First-principles data

Compound  Space group  Functional  Result
TlCuO  P21/m  Boltzmann equation in r2SCAN+U+rVV10  coherence fraction κ_C/κ_L at 300 K (r2SCAN+U, BTE) 28.89 %; smallest principal value of the lattice thermal conductivity tensor at 300 K from the Boltzmann transport equation with r²SCAN+U 0.51 W/(m K); lattice thermal conductivity anisotropy κ_max/κ_min at 300 K (r2SCAN+U, BTE) 1.84; average phonon linewidth-to-frequency ratio at 300 K from the Boltzmann transport equation with r2SCAN+U 6.36 %; orientation-averaged phonon thermal conductivity at T = 300 K from r²SCAN+U Boltzmann transport calculations 0.75 W/(m K)
Zn2NiSeO6  C2/c, monoclinic  Boltzmann equation in r2SCAN+U  coherence fraction κ_C/κ_L at 300 K (r2SCAN+U, BTE) 3.00 %; average phonon linewidth-to-frequency ratio at 300 K from the Boltzmann transport equation with r2SCAN+U 1.61 %
CuBe4O4F  P3m1  Boltzmann equation in r2SCAN+U  coherence fraction κ_C/κ_L at 300 K (r2SCAN+U, BTE) 0.14 %; lattice thermal conductivity anisotropy κ_max/κ_min at 300 K (r2SCAN+U, BTE) 3.71; smallest principal value of the lattice thermal conductivity tensor at 300 K from the Boltzmann transport equation with r²SCAN+U 35.15 W/(m K); average phonon linewidth-to-frequency ratio at 300 K from the Boltzmann transport equation with r2SCAN+U 0.35 %; orientation-averaged phonon thermal conductivity at T = 300 K from r²SCAN+U Boltzmann transport calculations 98.72 W/(m K); average κ_lat (r2SCAN+U, 300 K, grain size 20 nm) 25.5 W/(m K)
perovskite YTiO3  -  Boltzmann equation in r2SCAN+U  coherence fraction κ_C/κ_L at 300 K (r2SCAN+U, BTE) 8.68 %; average phonon linewidth-to-frequency ratio at 300 K from the Boltzmann transport equation with r2SCAN+U 1.95 %
V2BrClF4  P2/m, monoclinic  Boltzmann equation in r2SCAN+U+rVV10  coherence fraction κ_C/κ_L at 300 K (r2SCAN+U, BTE) 13.27 %; average phonon linewidth-to-frequency ratio at 300 K from r2SCAN+U+vdW 3.9 %
HfV2O6  C2/m, monoclinic  Boltzmann equation in r2SCAN+U  coherence fraction κ_C/κ_L at 300 K (r2SCAN+U, BTE) 4.88 %; mean phonon Γ/ω (r2SCAN+U, 300 K) 2.3 %
WBO3  P6322, hexagonal  Boltzmann equation in r2SCAN+U  coherence fraction κ_C/κ_L at 300 K (r2SCAN+U, BTE) 0.55 %; average phonon linewidth-to-frequency ratio at 300 K from the Boltzmann transport equation with r2SCAN+U 0.77 %
CaMnO3  Pnma  Boltzmann equation in r2SCAN+U  coherence fraction κ_C/κ_L at 300 K (r2SCAN+U, BTE) 7.58 %; average phonon linewidth-to-frequency ratio at 300 K from the Boltzmann transport equation with r2SCAN+U 1.63 %
CoMnO3  R-3, rhombohedral  Boltzmann equation in r2SCAN+U  coherence fraction κ_C/κ_L at 300 K (r2SCAN+U, BTE) 1.00 %; average phonon linewidth-to-frequency ratio at 300 K from the Boltzmann transport equation with r2SCAN+U 1.00 %
MgV4O9  P4/n, tetragonal  Boltzmann equation in r2SCAN+U  coherence fraction κ_C/κ_L at 300 K (r2SCAN+U, BTE) 37.65 %; mean phonon Γ/ω (r2SCAN+U, 300 K) 6.5 %
CrHfSbO6  P21/c, monoclinic  Boltzmann equation in r2SCAN+U  coherence fraction κ_C/κ_L at 300 K (r2SCAN+U, BTE) 3.85 %; average phonon linewidth-to-frequency ratio at 300 K from the Boltzmann transport equation with r2SCAN+U 0.91 %
BaMnFeF7  P21/c, monoclinic  Boltzmann equation in r2SCAN+U  coherence fraction κ_C/κ_L at 300 K (r2SCAN+U, BTE) 47.22 %; mean phonon Γ/ω (r2SCAN+U, 300 K) 5.3 %